Calculated properties

[r2SCAN+D3(BJ)] ZrPt2S2Se4 (P3m1, no. 156), [11-20]–[1-100] shear strain: +4.5%: lowest ω_opt(Γ) (< 0 if imaginary) = 22.74 cm^-1
[r2SCAN meta-GGA] wurtzite CdS (P63mc), +2% uniaxial strain along [11-20]: lowest ω_opt(Γ) (< 0 if imaginary) = 41.96 cm^-1, lattice thermal conductivity at room temperature, averaged over x, y and z = 14.45 W m-1 K-1, lattice thermal conductivity κ⊥ (normal to c) at room temperature = 14.39 W m-1 K-1, c-axis component of the lattice thermal conductivity tensor at room temperature = 14.57 W m-1 K-1, direction-averaged lattice contribution to the thermal conductivity at room temperature with every element isotopically pure = 15.17 W m-1 K-1; vs measured: unstrained CdS (P63mc): thermal conductivity 0.16 W/(cm K) (283 K); unstrained CdS (greenockite, P63mc): thermal conductivity 14 W/(m K) (in the basal plane); unstrained CdS (wurtzite, P63mc): thermal conductivity 0.2 W/(cm K) (along c)
[r2SCAN meta-GGA] MgZnHg4Se4Te2 (Cm), at 4 GPa: lowest ω_opt(Γ) (< 0 if imaginary) = 11.14 cm^-1
[r2SCAN meta-GGA] Rh2Cu3 (R-3m), +1.5% biaxial strain in the (0001) plane, other dimensions held: lowest ω_opt(Γ) (< 0 if imaginary) = 68.81 cm^-1